* Ta2WVS8 [P-6m2, hexagonal], Bi incorporated on the S sublattice (Bi_S) (site 4 of 4), 1 in 24: r2SCAN+rVV10 electronic density of states near the Fermi level (within about 0.4 eV) 0.448 states/eV per atom, spin polarization near E_F -6.60 %, maximum atom-resolved spin moment 1.015 Bohr magnetons